DFT results

[HISS] interstitial H near the interface of amorphous Al2O3 on amorphous InGa3Zn2O8, 0.9 Å into the amorphous InGa3Zn2O8 from interface 1, bonded to 1 O at charge +1, bonded to 1 Ga + 1 Zn at charge -1 (remark: one site in one model; shallow levels aren't counted): stable charge across the gap of amorphous InGa3Zn2O8 = 1 e
[r2SCAN] W_Hf near the a-HfO2/a-InGa3Zn2O8 interface, 6-coordinated site (all O) in amorphous HfO2, 0.6 Å away from interface 2 (remark: one site in one model; shallow levels aren't counted): stable charge across the gap of amorphous InGa3Zn2O8 = 2 e